DFT results

Formula	Space group	System	Functional	Remark	Result
NbWNi2Rh2	Imm2	-	r²SCAN+rVV10	doubtful: it includes the strain energy of another functional's geometry	ΔHf -0.06 eV/atom
Mo5Pd	#123	-	v2-sregTM	-	near-Fermi-level density of states (DOS, window half-width ≈ 0.2 eV) 1.056 states/eV per atom
HgGaBr4	P-1	-	r²SCAN+rVV10	-	ΔHf -1.00 eV/atom
Ru3NiGa4	#166	in the unit cell of Ru3PtGa4	DFT (r2SCAN)	-	calculated electronic band gap 0.00 eV
TaNbAs2	#44	+1.2% (001) biaxial strain	hybrid DFT (HSE06)	-	calculated electronic band gap 0.00 eV
MoAl5	P6322	-	DFT (LDA)	-	near-Fermi-level density of states (DOS, window half-width ≈ 0.4 eV) 0.193 states/eV per atom
Hg2Cd3Te5	#160	-	DFT (PBEsol)	-	mean atomic volume 34.4 A^3/atom
SrO2	#139	at a pressure of 9 GPa	DD-RSH-CAM	-	calculated Eg (direct) 6.511 eV
Rb2KAu3Bi2	#166	-	DFT (PBEsol)	-	mh* (harmonic average over directions) 0.406 m_0
Mg3La3Pt2Ni	#189	-	DFT (PBEsol)	-	near-Fermi-level density of states (DOS, window half-width ≈ 0.2 eV) 0.753 states/eV per atom
TiFePt2	I4/mmm	-	DFT (PBEsol)	-	near-Fermi-level density of states (DOS, window half-width ≈ 0.2 eV) 0.605 states/eV per atom; Fermi velocity averaged over the Fermi surface 4.129 10⁵ m/s; spin polarization near EF -30.91 %; GH 121.9 GPa; VRH-averaged elastic modulus E 311.2 GPa; C11 333.7 GPa
CsBrF6	#166	+1.5% [0001] uniaxial strain	hybrid DFT (HSE06)	-	calculated Eg (direct) 5.318 eV; elastic strain energy 0.015 meV per atom; uniaxial stress (tension positive) 0.152 GPa